With rev-vdW-DF2, we obtain for interstitial B in the Ru(10-10) subsurface (B areal density 1.4 nm⁻², energetically preferred site in the top 2.15 Å of the solid) (remark: a host atom moved far off its site) a maximum host-atom displacement of 1.22 Å and a host-lattice strain energy of 2.26 eV.